HSE06 predicts that YZrBi in P4/nmm, tetragonal has an elastic constant C33 of 153.2 GPa, an elastic constant C44 of 41.08 GPa and a Poisson's ratio (Hill average) of 0.294.
HISS+SOC gives La2GaAl2Ge in P-6m2, hexagonal an elastic constant C33 of 109.7 GPa, an elastic constant C44 of 68.70 GPa, a Poisson's ratio (Hill average) of 0.177, a longitudinal speed of sound in a polycrystal of 5.407 km/s, a transverse speed of sound in a polycrystal of 3.387 km/s and an elastic Debye temperature of 385.8 K.
PBEsol gives LiAg2BiCl6 in R3 an elastic constant C33 of 38.99 GPa, an elastic constant C44 of 7.37 GPa, a Poisson's ratio (Hill average) of 0.400, a longitudinal speed of sound in a polycrystal of 3.070 km/s, a transverse speed of sound in a polycrystal of 1.253 km/s and an elastic Debye temperature of 147.3 K.
optB88-vdW gives Ba2ZrSnN4 in I-4, tetragonal an elastic constant C33 of 68.42 GPa, an elastic constant C44 of 37.98 GPa, a Poisson's ratio (Hill average) of 0.339, a longitudinal speed of sound in a polycrystal of 4.527 km/s, a transverse speed of sound in a polycrystal of 2.234 km/s and an elastic Debye temperature of 275.8 K.
r2SCAN predicts that Mg4SiGe in R-3m, rhombohedral has an elastic constant C33 of 124.9 GPa, an elastic constant C44 of 51.37 GPa, a Poisson's ratio (Hill average) of 0.160, a longitudinal speed of sound in a polycrystal of 6.988 km/s, a transverse speed of sound in a polycrystal of 4.446 km/s and an elastic Debye temperature of 525.4 K.
PBEsol gives Pt3Pd3GeSi2 in P-62m, hexagonal an elastic constant C33 of 223.9 GPa, an elastic constant C44 of 92.41 GPa, a Poisson's ratio (Hill average) of 0.388, a longitudinal speed of sound in a polycrystal of 4.609 km/s, a transverse speed of sound in a polycrystal of 1.971 km/s and an elastic Debye temperature of 271.7 K.
PBEsol gives YTaAs in I4/mmm, tetragonal an elastic constant C33 of 230.2 GPa, an elastic constant C44 of 72.25 GPa and a Poisson's ratio (Hill average) of 0.275.
PBEsol predicts that AuInGa2 in P4/mmm has an elastic constant C33 of 92.50 GPa, an elastic constant C44 of 8.42 GPa, a Drude plasma energy (mean over directions) of 8.826 eV, a Drude plasma energy (in the basal plane) of 8.954 eV, a Drude plasma energy (along c) of 8.567 eV and a resistivity times mean free path, ρλ (mean over directions) of 7.920 10⁻¹⁶ Ω m².
HSE06 gives YNiSi in P4/nmm, tetragonal an elastic constant C33 of 150.9 GPa, an elastic constant C44 of 54.27 GPa, a Poisson's ratio (Hill average) of 0.267, a longitudinal speed of sound in a polycrystal of 5.695 km/s, a transverse speed of sound in a polycrystal of 3.213 km/s and an elastic Debye temperature of 408.5 K.
PBEsol predicts that LaPdGa2Si in I4mm has an elastic constant C33 of 148.1 GPa, an elastic constant C44 of 59.26 GPa, a Poisson's ratio (Hill average) of 0.296, a longitudinal speed of sound in a polycrystal of 4.714 km/s, a transverse speed of sound in a polycrystal of 2.535 km/s and an elastic Debye temperature of 316.1 K.
PBEsol gives Zr2TiMo3N6 in P312, trigonal an elastic constant C33 of 735.6 GPa, an elastic constant C44 of 242.1 GPa, a Poisson's ratio (Hill average) of 0.253, a longitudinal speed of sound in a polycrystal of 8.388 km/s, a transverse speed of sound in a polycrystal of 4.826 km/s and an elastic Debye temperature of 730.2 K.
PBEsol gives BaGaAlSe4 in P4/nbm, tetragonal an elastic constant C33 of 79.04 GPa, an elastic constant C44 of 15.59 GPa, a highest zone-centre vibration of the computed cell of 388.4 cm⁻¹, a Poisson's ratio (Hill average) of 0.268, a longitudinal speed of sound in a polycrystal of 3.359 km/s and a transverse speed of sound in a polycrystal of 1.891 km/s.
HSE06 gives Nb5Ni in P4/mmm an elastic constant C33 of 264.8 GPa, an elastic constant C44 of 19.22 GPa, a Poisson's ratio (Hill average) of 0.429, a longitudinal speed of sound in a polycrystal of 5.073 km/s, a transverse speed of sound in a polycrystal of 1.784 km/s and an elastic Debye temperature of 236.5 K.
PBEsol predicts that HfTiCSb in P-6m2, hexagonal has an elastic constant C33 of 253.8 GPa, an elastic constant C44 of 111.4 GPa, a Poisson's ratio (Hill average) of 0.316, a longitudinal speed of sound in a polycrystal of 4.971 km/s, a transverse speed of sound in a polycrystal of 2.578 km/s and an elastic Debye temperature of 342.7 K.
PBEsol gives TaNbW2C2 in P3m1 an elastic constant C33 of 525.8 GPa, an elastic constant C44 of 151.0 GPa, a Drude plasma energy (mean over directions) of 5.635 eV, a Drude plasma energy (in the basal plane) of 5.431 eV, a Drude plasma energy (along c) of 6.021 eV and a resistivity times mean free path, ρλ (mean over directions) of 11.01 10⁻¹⁶ Ω m².
PBEsol predicts that TaV2N3 in R32, rhombohedral has an elastic constant C33 of 901.6 GPa, an elastic constant C44 of 260.6 GPa, a Poisson's ratio (Hill average) of 0.212, a longitudinal speed of sound in a polycrystal of 8.422 km/s, a transverse speed of sound in a polycrystal of 5.089 km/s and an elastic Debye temperature of 799.0 K.
PBEsol predicts that Hf3PtS7Te in R3m, rhombohedral has an elastic constant C33 of 92.20 GPa, an elastic constant C44 of 24.64 GPa, a Poisson's ratio (Hill average) of 0.254, a longitudinal speed of sound in a polycrystal of 3.453 km/s, a transverse speed of sound in a polycrystal of 1.983 km/s and an elastic Debye temperature of 233.3 K.
PBEsol gives BaSbH in R3m, rhombohedral an elastic constant C33 of 34.70 GPa, an elastic constant C44 of 21.38 GPa, a Poisson's ratio (Hill average) of 0.279, a longitudinal speed of sound in a polycrystal of 3.031 km/s, a transverse speed of sound in a polycrystal of 1.679 km/s and an elastic Debye temperature of 181.3 K.
HSE06 predicts that Ca2Pd3In in R-3m, rhombohedral has an elastic constant C33 of 164.6 GPa, an elastic constant C44 of 25.34 GPa, a Poisson's ratio (Hill average) of 0.317, a longitudinal speed of sound in a polycrystal of 4.252 km/s, a transverse speed of sound in a polycrystal of 2.200 km/s and an elastic Debye temperature of 267.5 K.
PBEsol predicts that Li2RhO2F in P-3m1, trigonal has an elastic constant C33 of 145.8 GPa, an elastic constant C44 of 37.88 GPa, a Poisson's ratio (Hill average) of 0.305, a longitudinal speed of sound in a polycrystal of 5.709 km/s, a transverse speed of sound in a polycrystal of 3.025 km/s and an elastic Debye temperature of 482.7 K.
PBEsol gives CaLa2SnN in P4/mmm, tetragonal an elastic constant C33 of 118.1 GPa, an elastic constant C44 of 51.17 GPa, a Poisson's ratio (Hill average) of 0.232, a longitudinal speed of sound in a polycrystal of 4.725 km/s, a transverse speed of sound in a polycrystal of 2.793 km/s and an elastic Debye temperature of 316.1 K.
PBEsol predicts that Zr2InZn6 in P6/mmm, hexagonal has an elastic constant C33 of 107.6 GPa, an elastic constant C44 of 52.77 GPa, a Poisson's ratio (Hill average) of 0.301, a longitudinal speed of sound in a polycrystal of 4.556 km/s, a transverse speed of sound in a polycrystal of 2.431 km/s and an elastic Debye temperature of 315.0 K.
LDA predicts that CaPS3 in R-3, rhombohedral has an elastic constant C33 of 32.30 GPa, an elastic constant C44 of 11.07 GPa and a Poisson's ratio (Hill average) of 0.272.
PBEsol predicts that NbRu4Zn2Ge in P4/mmm, tetragonal has an elastic constant C33 of 340.8 GPa, an elastic constant C44 of 117.2 GPa, a Poisson's ratio (Hill average) of 0.317, a longitudinal speed of sound in a polycrystal of 5.929 km/s, a transverse speed of sound in a polycrystal of 3.068 km/s and an elastic Debye temperature of 427.1 K.